First-principles data

crystal, symmetry, system, theory, surface energy per unit area [J/m2]
AlCd2AgS4(110) slab, "I-42m, no. 121", -, DFT (r2SCAN), 0.52
Hf2Ni2Si3, Cmcm, "(010) surface, no spin", DFT (r2SCAN), 1.37
Zn2PtCa3(102) slab, "Pnma, no. 62", -, DFT (r2SCAN), 0.66
ScZn2SbO6(10-17) slab, "R3, no. 146", -, DFT (r2SCAN), 1.50